LAK on r2SCAN geometries gives silicon (space group Fd-3m) substitutionally doped with beryllium to 3.9×10²⁰ atoms/cm³ (0.781 atomic percent) (periodic array of neutral dopants, at the undoped r2SCAN lattice, no spin-orbit coupling) (remark: not checked against measurements) a spectral weight kept by the unfolded band (at the Fermi surface) of 57 %, a share of the band on Be (at the Fermi surface) of 7.8 % and a share of the band on the replaced atom before doping (at the Fermi surface) of 0.8 %.

optB88-vdW//rev-vdW-DF2 predicts that the reaction SiH3Cl* → SiH3* + Cl* on Si-terminated CoSi2(111) precovered with 1.8 PF3 per nm² (1.12 nm² cell) (remark: the same calculation in rev-vdW-DF2 missed its lab check on clean surfaces' barriers) has an activation barrier from the adsorbed reactant of 0.80 eV, a reverse activation barrier from the separately adsorbed products of 1.29 eV, an energy of the transition state relative to the gas-phase reactant of 0.36 eV and an energy of the transition state less that on the clean surface, both relative to the gas of -0.11 eV.